First-principles data

At the GGA-PBEsol level, ordered Sc2Zn0.5Cd0.5Ga (P4/mmm) shows an E_form of -0.51 eV/atom.

At the r²SCAN level, Cs3RuO4 (I4/mmm) (remark: doubtful) shows an E_form of -1.38 eV/atom.

According to GGA-PBEsol, CuPdV3 (I4mm) has an E_form of -0.11 eV/atom.

According to GGA-PBEsol, ordered Cd0.2Zn0.8S0.4Se0.6 (I-4m2) has an E_form of -0.68 eV/atom.

According to GGA-PBEsol, TaFeNi2 (I4/mmm) has an E_form of -0.25 eV/atom.

According to r²SCAN, Al4Ni5Ti3 (Pmm2) (remark: doubtful: it includes the strain energy of another functional's geometry) has an E_form of -0.45 eV/atom.

At the vdW-DF3-opt1 level, ordered Sn0.5Ge0.125Si0.375 (P3m1) (remark: doubtful: it includes the strain energy of another functional's geometry) shows an E_form of 0.21 eV/atom.

At the MACE-MPA-0 (machine-learned potential) level, Ba2Ni2Al (Immm) shows an E_form of -0.11 eV/atom.